Simulation summary

Crystal & Case & Method & Remark & Result \\
\hline
bare Ir(111) surface & surface Ir atom (bonded to 9 Ir, and to Cl of the adsorbate; level with the adsorbate-free surface's top heavy atom; one of 3 alike) beside adsorbed atomic Cl, coverage 0.98 per nm² & RPBE ΔSCF on r2SCAN+rVV10 geometries & - & BE(Ir 4f7/2) relative to the Fermi edge with single-line experimental calibration 60.45 eV; Ir 4f7/2 relative binding energy (substrate line set to zero) -0.36 eV \\
amorphous form of InGaZnO$_4$ & O atom (bonded to 2 In, 1 Ga and 1 Zn; 2.61 Å from the defect) at an O vacancy holding two H (charge 0; as two H on metals; the missing O was bonded to 2 Ga and 1 Zn; nearest metals Ga at 1.9 Å, Zn at 2.1 Å, Ga at 2.5 Å, Ga at 3.1 Å and Zn at 3.4 Å) & r²SCAN & not checked against measurements; a learned potential made the glass; with the core hole its sign may differ & initial-state chemical shift of the O 1s binding energy from its mean in the defect-free film -0.11 eV; initial-state O 1s core-level binding energy shift relative to the same atom in the defect-free structure -0.15 eV \\
third transition state in the aqueous cleavage of the Sn-O bond of Sn(OH)3-OIn(OH)2(H2O) (a cluster model of an oxide of In, Ga, Zn or Sn, such as IGZO or ITO) by H3PO4 & 3 further explicit waters, etchant at 1 mol/L, a path on which the metal first binds the new group; at this point: Sn-O breaks & ωB97M-V/SMD//B3LYP-D4 & - & Sn-O Wiberg bond order (bond to the leaving group) 0.05; intrinsic atomic orbital partial charge on the central tin atom 1.98 e; IAO charge q(O) of the leaving atom -0.93 e \\
bare Mo(110) & S atom (in C6H5S; bonded to C, and to 3 Mo of the surface) of reacted PhSH (split into C6H5S (on Mo) and H (on Mo)), coverage 0.89 per nm² & r2SCAN ΔSCF on r2SCAN+rVV10 geometries & not checked against measurements; other products may be lower & core-level S 2p3/2 binding-energy shift (relative to S bonded to H and C in gaseous PhSH, after adding the adsorbate-free surface's work function) -1.95 eV; initial-state part of the S 2p3/2 shift (relative to S bonded to H and C in gaseous PhSH, after adding the adsorbate-free surface's work function) 1.36 eV; final-state (screening) part of the S 2p3/2 shift (relative to S bonded to H and C in gaseous PhSH, after adding the adsorbate-free surface's work function) -3.31 eV \\
oxygen vacancy near the a-HfO$_2$/a-InGaZn$_4$O$_7$ interface & 2.7 Å into the amorphous InGaZn4O7 from interface 1, total charge 0, reaction: the O vacancy + H2 → 2 H on its cations & r²SCAN & one path at one site in one model; may include a change elsewhere in the stack; a lower spin state wasn't relaxed; not checked against measurements & E$_{TS}$ − E$_{FS}$ 1.16 eV \\
fluorinated hexagonal La2O3(0001), with 15.0 F per nm² & surface O atom (bonded to 3 La; 2.8 Å below the surface's top heavy atom; one of 2 alike) & PBEsol ΔSCF on r2SCAN+rVV10 geometries & its lab check passed, but had no case like this; one of several forms of this termination; the surface is metastable, as it has a lower form; the substrate's O line converged slowly; a little less sure, as it converged slowly & O 1s relative binding energy (substrate line set to zero) -0.33 eV \\
CH$_3$NHCH/W(110) adsorption system & - & r2SCAN+rVV10//rev-vdW-DF2 & the same calculation in rev-vdW-DF2 missed its lab check & formation energy taking CH$_4$(g), NH$_3$(g) and H$_2$(g) as reference states 0.83 eV \\
OH-terminated α-cristobalite SiO$_2$(101) with 4.9 single Si-OH groups per nm² & band of the Si-O stretch of OH bonded to Si (mixed with the motion of the slab's own bonds; bend of OH bonded to Si; one mode per cell) at the reacting site before the step O-HfCl3* + N2H4 → O-HfCl2(NHNH2)* + HCl (earlier: HfCl4 binds at O-H and loses Cl as HCl), 1.6 nm² cell & rev-vdW-DF2 & not checked against measurements & I$_{IR}$ per cell (E ⊥ surface) 1.2 km/mol \\
bare Ru(0001) & reaction Et2S → C2H5S* + C2H5* (Et2S = diethyl sulfide), 1.01 nm² cell, gas at 10 Pa & transition-state theory on optB88-vdW//r2SCAN+rVV10 & r2SCAN+rVV10 missed its lab check on sticking probabilities; a lower path may exist; with estimated vibrations & base-10 logarithm of the unimolecular rate constant from the adsorbed state in s⁻¹ at 250 °C 5.0 \\
P at the coincidence interface of Ir(111) with bcc Ta(110) & most stable site, one solute atom per 0.77 nm², matched at 6:5 surface cells, rotated by 19.5°, Ta strained by 0.8% and -1.3% & r²SCAN & an idealized interface, with no sites tried inside the Ta & r$_{min}$(P–Ir) measured from the solute 2.33 Å; r$_{min}$(P–Ta) measured from the solute 2.48 Å; Bader charge of the P solute -0.04 e; P solute Voronoi volume 13.3 Å³ \\
Si(100)-(2×1) with two H per dimer, one on each dimer atom & reaction Si-H* + GeCl4 → Si-Cl* + GeHCl3, 1.18 nm² cell & r2SCAN+rVV10 & - & d$_{TS}$(Si–Cl) of the bond formed in the reaction 2.73 Å; d$_{TS}$(Ge–H) of the bond formed in the reaction 1.67 Å; Si–H separation at the saddle point for the bond that breaks 1.68 Å; Ge–Cl separation at the saddle point for the bond that breaks 2.45 Å; lower bound for the imaginary normal-mode frequency of the first-order saddle point 144 cm-1; ΔZPE‡ relative to the separated reactants -0.02 eV \\
m-HfO$_2$ & substitutional Li on the Hf site, charge -3, atom: Hf with 7 O at 1.97 to 2.33 Å, 3.0 Å from the defect & PBEsol ΔSCF on r2SCAN geometries & such values missed their lab check, which had only other elements; the frozen core may make Hf's shifts 10 to 20% too large & ΔE$_B$(Hf 4f) relative to the perfect crystal -0.83 eV \\
Σ13 (320)[001] symmetric tilt grain boundary in rutile SnO2 & - & r²SCAN & not checked against measurements; may depend on the cell's size & excess energy of the grain boundary per unit area 1.752 J m-2; interfacial excess volume per unit area 0.07 Å \\
bare Cu(111) & reaction Mo(NMe2)4 → Mo(NMe2)3* + NMe2* (Mo(NMe2)4 = tetrakis(dimethylamido)molybdenum), 0.88 nm² cell, gas at 10 Pa & transition-state theory on optB88-vdW//r2SCAN+rVV10 & r2SCAN+rVV10 missed its lab check on sticking probabilities; crowded by its periodic images; the product can fall back, so it assumes a further step that takes 1 s; the saddle may be that of another motion & log10 of the site-normalized net reaction rate in s⁻¹ at 150 °C, with competing channels neglected 1.6; log10 of the site-normalized net reaction rate in s⁻¹ at 250 °C, with competing channels neglected -1.8; log10 of the site-normalized net reaction rate in s⁻¹ at 350 °C, with competing channels neglected -4.1; log10 of the site-normalized net reaction rate in s⁻¹ at 450 °C, with competing channels neglected -5.7 \\
4H-SiC(0001), with one H on each top Si atom, after adsorbing 2.0 HF per nm² & 0.98 nm² cell & r2SCAN+rVV10 & a rebuilt layer, which a real surface needn't reach; on the hexagonally stacked one of this polytype's two terraces & back-bond scission count per cell 3 \\
L12-Al$_3$Sc(111)/Cl (11.5 nm⁻²)/L12-Al$_3$Sc(111) stack & listed from the bottom up, close-packed rows parallel, the two leads aligned & PBEsol + Landauer transport & the same calculation in r2SCAN missed its lab check on sharp joins of pure metals; an idealized interface; a lower structure may exist & specific resistance 66.7 fΩ m²; electron reflection coefficient R (mean) 97.3 %; area-normalized Landauer conductance 0.01460 ×10¹⁵ S/m² \\